Computed values

Compound  Space group  Case  Theory  Remark  Result
Si dopant on the Zr site at the 180° (010) domain wall in orthorhombic Pca2_1 ZrO$_{2}$  -  with the tetragonal pattern kept and the polar layers in register, charge 0, defect at (0, 0, 0) of the non-polar parent's cell, one defect per 54 Å² of wall, wall moving with oxygen staying in its cation tetrahedron  r2SCAN on r2SCAN+rVV10 geometries  not checked against measurements  activation energy for motion of an equal area of pristine domain wall 0.056 eV
a-In–Ga–Zn–O with cation ratio In:Ga:Zn = 5:1:3  -  In atom (bonded to 5 O; to 6 O without the defect; 2.33 Å from the defect) at an O vacancy (charge +2; the missing O was bonded to 2 In, 1 Ga and 1 Zn; nearest metals In at 2.3 Å, In at 2.3 Å, Zn at 2.5 Å, Ga at 2.9 Å and In at 3.3 Å)  HSE06 on r2SCAN geometries  such values missed their lab check, which had only other elements; a learned potential made the glass; the structure isn't a minimum in HSE06; includes a lasting rearrangement of the glass  ¹¹⁵In C_Q 229 MHz
an adlayer of PF3 on Mo/Si-terminated tetragonal MoSi2(110)  -  1.25 nm² cell  harmonic free energies on optB88-vdW//rev-vdW-DF2  not checked against measurements; rough, and ignores reactions; a lower bound, as no denser layer was counted  equilibrium areal density of the adsorbate at 200 °C and a PF$_{3}$ pressure of 10 Pa 5.6 per nm²
gas-phase dissociative ionization e⁻ + ZnH(NEtMe) → Zn(NEtMe) + H⁺ + 2 e⁻  -  -  r2SCAN-D4//ωB97X-D3(BJ)  not checked against measurements  thermochemical onset at 0 K 17.03 eV
wurtzite Ga$_{0.75}$Sc$_{0.25}$N with 4.17% B on the cation sublattice  -  stress-free, one quasi-random Ga34Sc12B2N48 cell, lowest unconstrained path found for polarization reversal in 48 formula units  HSE06 on r2SCAN+rVV10 geometries  not checked against measurements  energy barrier for polarization reversal 80.5 meV per formula unit
densified a-SiO$_{2}$  -  one Ne atom, at one cell's bottleneck, in a ring of 10 Si and 10 O atoms, centred 1.84 Å from the nearest atom of the undisturbed glass, closest contact Ne to O 2.28 Å  PBE0-D3(BJ) on r2SCAN+rVV10 geometries  not checked against measurements; the glass is a bond-switching model  activation energy for permeation, from the gas phase to the top of the easiest path through the glass 0.93 eV; E$_{a}$ for diffusion (highest transition state on the easiest route through the glass vs. the most stable site) 0.96 eV
rutile-structured TiO$_{2}$ with Ti-site co-substitution of 2 In and 1 W per 8-f.u. supercell  -  lowest arrangement found, stress-free, space group Imm2  DFT-PBEsol  not checked against measurements  lowest optical phonon frequency at q = 0 (24-atom cell, no non-analytic correction) 45 cm⁻¹; highest optic-mode wavenumber at the Brillouin-zone centre (cell of 24 atoms, LO–TO splitting omitted) 876 cm⁻¹
bixbyite indium oxide  Ia-3  N on the O site neighboring N on the O site, charge +1, spin 1/2, about C2 symmetry, nucleus: In with 5 O at 2.17 to 2.20 Å and 1 N at 2.28 Å, 2.28 Å from the atom with the most spin, mean of 2 alike  DFT-HSE06  rough, as it's sensitive to the k-mesh; the isotropic part lacks core polarization  isotropic part of the ¹¹⁵In hyperfine interaction -35.1 MHz; anisotropic ¹¹⁵In hyperfine interaction constant b (A∥ = a + 2b) 4.79 MHz
the gas-phase dissociative electron attachment e⁻ + MoHCl3 → MoHCl2 + Cl⁻  -  -  r2SCAN-D4//ωB97X-D3(BJ)  not checked against measurements  thermochemical onset at 0 K 0.49 eV
the reaction cyclo[CH2CH2CH2CH2CH2CH2CH2CH]* → cyclo[CH2CH2CH2CH2CH2CH2CHCH]* + H* on Ru(0001)  -  -  RPBE//rev-vdW-DF2  the top lies below the separated reactants or products  energy barrier for the surface reaction from the adsorbed initial state -0.13 eV
amorphous In-Ga-Zn oxide (In:Ga:Zn = 2:2:1)  -  In atom (bonded to 6 O at 2.09 to 2.32 Å), defect-free, quenched sample 5  LAK on r2SCAN geometries  such values missed their lab check, which had only other elements; a learned potential made the glass; the sign means little, as η is near 1  ¹¹⁵In C_Q 136 MHz
wurtzite GaN  P63mc  Na on Ga's site, charge -2, no free-carrier scattering, 1e20 defects/cm³, averaged over directions  PBEsol (partly with r2SCAN force constants) + T-matrix and Boltzmann transport  the same calculation in r2SCAN missed its lab check on dopants that give free carriers; the defect's scattering is probably a little low  lattice thermal conductivity κ$_{L}$ at 200 K 184 W/(m K); lattice thermal conductivity κ$_{L}$ at 400 K 99.1 W/(m K); lattice thermal conductivity κ$_{L}$ at 600 K 69.2 W/(m K)
defect complex of an O vacancy and 2 N substituted for 2 adjoining O in the vicinity of the a-SiO$_{2}$–a-InGaZnO$_{4}$ interface (structural model 2)  -  1.3 Å into the amorphous InGaZnO4 from interface 2  DFT-HSE06  one site in one model; this method missed its lab check  isotropic N-14 hyperfine coupling constant of the atom with the largest spin density, charge state +2 16.8 MHz
Si–F bond cleavage in Si(OH)$_{3}$-F by H$_{3}$PO$_{4}$ in aqueous solution  -  3 further explicit waters, etchant at 1 mol/L, associative path  LC-ωPBE-D3(BJ)/SMD//B3LYP-D4  this method missed its lab check  overall free-energy barrier ΔG‡ (25 °C, largest climb from the reactants or any earlier minimum) 67.2 kJ/mol; log10(k$_{Eyring}$/s⁻¹) per bond at 25 °C with 1 mol/L etchant 1.0
tetragonal (P42/nmc) HfO$_{2}$ with Zr on 75% of the cation sites, the dopants occupying adjacent cation planes in turn, normal to the c axis of the polar phase  -  stress-free, Zr24Hf8O64 cell  DFT-r2SCAN  -  min(a$_{pc}$, b$_{pc}$, c$_{pc}$) 5.084 Å; second-longest pseudocubic lattice parameter 5.084 Å; longest cell edge in the pseudocubic setting 5.220 Å
a free-standing (110) film of 6 cation layers cut from tetragonal (P42/nmc) Hf0.5Zr0.5O2  -  indexed on a 3.6 × 3.6 × 5.2 Å cell, Hf and Zr in alternate planes, with 2 H2O taken up on each face per 26 Å² cell  r2SCAN on r2SCAN+rVV10 geometries  not checked against measurements; it may have no barrier to the lower form; only metastable  energy measured from the monoclinic (P21/c) bulk and a reservoir of free H$_{2}$O at 0 K 40.1 meV per cation